Simulation summary

PBEsol run on NaBiF6 (Fm-3m) (remark: doubtful) finished: lowest optical phonon at the zone centre (negative if imaginary) = -30.99 cm⁻¹
PET-OMat-S (machine-learned potential) run on B2 IrAl (Pm-3m) finished: volume = 14 Å³/atom
PBEsol run on BaSrZr2O6 (P4/mmm) finished: density = 5.818 g/cm³, mean distance to the nearest neighbour = 2.242 Å, lattice constant a = 4.157 Å, lattice constant c = 8.313 Å, mean distance from the Zr site to its 6 nearest neighbours = 2.079 Å
r2SCAN run on cubic ReO3 (Pm-3m), -1% uniaxial strain along [001] finished: lowest optical phonon at the zone centre (negative if imaginary) = 339.2 cm⁻¹